DFT results

Within r²SCAN+rVV10, Ba2CaCu2Si2 (0001) (space group R-3m) is found to have a surface energy of 0.3 J/m2. Within r²SCAN+rVV10, Na2Ca2MgCo2Si2 (space group I4mm) is found to have a mean surface energy of the equilibrium shape of 0.67 J/m², a share of the equilibrium shape on its main form of face of 51 %, a flatness of the equilibrium shape of 2.48, an elongation of the equilibrium shape of 1, a sphericity of the equilibrium shape of 0.81 and a formation energy of a 5 nm particle of -0.153 eV per atom. Within r²SCAN, Pd2MnIn (space group Fm-3m) is found to have a computed band gap of 0.0 eV. ordered W0.5Mo0.5S2 (space group Pmma) was studied in r²SCAN+rVV10, where its volume equals 18 Å³/atom. Within r²SCAN, Bi2CdO6 (space group P-31m) is found to have an energy of formation of -1.0 eV/atom. Pb2BiO2I2F (space group P4/nmm) was studied in HSE, where its computed band gap equals 0.6 eV. Within HSE, VO(AsO4) (space group P4/n) is found to have a computed band gap of 3.7 eV. Ti22Ta2O49 (space group Pm) was studied in r²SCAN+U, where its energy of formation equals -3.3 eV/atom. Within HSE, La4O4SeS2 (space group Amm2) is found to have a computed least direct gap of 3.17 eV and a computed band gap with spin-orbit coupling of 3.13 eV. GaVI2Cl (space group Cmcm) was studied in r²SCAN+rVV10, where its volume equals 29 Å³/atom. Within r²SCAN, Ni2Cu3Al3 (space group R-3m) is found to have an energy of formation of -0.4 eV/atom. Within HSEsol, ZnSn3O7 (space group P-1) is found to have a net moment of 0.0 μB/atom.